Task: estimate the r²SCAN result for Si₂Zr [P2₁/m, #11].
Answer: density of states within about 0.4 eV of the Fermi energy 0.219 states/eV per atom

Q: What does GGA-PBEsol give for the (110) surface plane of Hf₂NiRu [P4/mmm, #123] (4.5 Å thick film)?
A: The E_surf is 1.9 J/m2.

Task: estimate the r²SCAN result for ordered Sn₀.₅Ge₀.₅ [Pmna, #53].
Answer: formation enthalpy 0.1 eV/atom

Q: What does PBE0 give for the (112̄0) surface plane of ordered GaP₀.₆As₀.₄ [R3m, #160] (7.9 Å thick film)?
A: The computed minimum direct energy gap is 2.995 eV.
Measurements on GaP0.6As0.4 (alloy, F-43m) find a smallest direct gap of 2.16 eV (polycrystal, 1e+17 carriers per cm³, 300 K, electroreflectance).